Computed values

- Cs6Ag3Ta2SbTe8Se4 (space group Fddd, No. 70): DFT-HSE06 theoretical E_g 0.71 eV
- HfTi2O6 (space group P-31m, No. 162): DFT-HSE06 theoretical E_g 4.26 eV